{"compound": "Ba2SO", "space_group": "P-4m2", "method": "WC", "remark": "doubtful: it includes the strain energy of another functional's geometry", "alloy formation enthalpy from the F-43m parent compounds BaO and BaS [meV atom⁻¹]": 47.70}
{"compound": "Ba4SO3", "space_group": "P-43m, cubic", "method": "HSE06 hybrid DFT", "alloy formation enthalpy from the F-43m parent compounds BaO and BaS [meV atom⁻¹]": 53.56}